Simulation summary

DFT-HSE06 predicts that HfRu2Si2 (I4/mmm) (lattice fixed to that of HfNi2Si2) has a calculated band gap of 0.00 eV.